An In atom (neighbours O at 2.06, 2.10, 2.13, 2.18 and 2.23 Å; H at 2.30 Å; nearest metal Ga at 2.90 Å; 2.3 Å from the defect) at interstitial H (charge 0; as H on metal; nearest metals In at 2.3 Å, In at 2.5 Å, In at 2.6 Å, Ga at 2.7 Å and In at 2.8 Å) in a-InGaZnO<sub>4</sub> (low density, 4.75 g/cc) was studied in LAK on r2SCAN geometries (remark: a learned potential made the glass; the structure isn't a minimum in HSE06; this form is never the stable one in HSE06), where its net s spin on the atom (in its PAW sphere) equals -0.008 electrons, its net p spin on the atom (in its PAW sphere) equals -0.003 electrons and its net d spin on the atom (in its PAW sphere) equals 0.007 electrons.